r²SCAN+D3(BJ)-ATM gives the (10-10) facet of trigonal aluminum tin oxide (AlSnO3) (P-31m) (d_slab = 8.6 Å) an ionization potential of 7.36 eV.
PBEsol+U predicts that the (010) facet of orthorhombic beryllium zinc telluride (BeZnTe2) (Pna2_1) (d_slab = 16.5 Å) has an ionization potential of 5.29 eV.
rVV10 predicts that an ultrathin sheet of rhombohedral calcium mercury iodide (Ca2HgI4) (R-3m) (1-layer) has an ionization potential of 6.25 eV.
MS-PBEl gives an ultrathin sheet of monoclinic indium bismuth sulfide (InBiS) (C2/m) (1-layer) an ionization potential of 4.74 eV.
r²SCAN+SOC predicts that half-Heusler CaAuBi(110) (d_slab = 9.7 Å) has an ionization potential of 3.50 eV.
HSE03+SOC gives rhombohedral ordered Ga0.25Al0.75P0.25Sb0.75(11-20) (R3m) (d_slab = 10.6 Å) (remark: doubtful: this k-mesh is coarse for a metal) an ionization potential of 5.14 eV.
TM predicts that an ultrathin sheet of lithium palladium iodide (Li2PdI6) has an ionization potential of 6.24 eV.
GGA-PBEsol predicts that the (110) surface of La2YCu3O6 (C2/m) (3.6 Å film) has an ionization potential of 4.05 eV.
DFT-LDA predicts that the (010) surface of InAl4As2Sb3 (Cm) (4.3 Å film) has an ionization potential of 5.38 eV.
HISS gives the (11-20) surface of GaAl3As3Sb (P3m1) (4.1 Å film) an ionization potential of 6.21 eV.
TM predicts that an ultrathin sheet of monoclinic SnI2O6F2 (P2_1) (2L) (remark: doubtful) has an ionization potential of 7.08 eV.
GGA-PBEsol gives an ultrathin sheet of ordered MoSSe0.5Te0.5 (remark: doubtful) an ionization potential of 5.12 eV.